First-principles data

When polar orthorhombic (Pca21) HfO2 with Al on 12.5% of the cation sites, Ce on 6.25% of the cation sites and compensating vacancies on 3.12% of the O sites (stress-free, one quasi-random Hf26Al4Ce2O62 cell, uniform polarization reversal with oxygen crossing the cation planes, through Pbcm) is calculated with DFT-LDA (remark: the same calculation in r2SCAN+rVV10 missed its lab check; real films switch at far lower fields), the intrinsic coercive field from the path's steepest slope (forward) is 17.5 MV/cm and the intrinsic coercive field from the path's steepest slope (backward) is 17.1 MV/cm.

When P42/nmc-phase HfO2 with 6.25% La and 6.25% Sc cation substitution, compensated by vacancies on 3.12% of the O sites (zero pressure, one Hf28La2Sc2O62 SQS) is calculated with r2SCAN+rVV10 (remark: the tetragonal cell is distorted, and is tetragonal only on average), the volume per cation site is 33.39 Å³.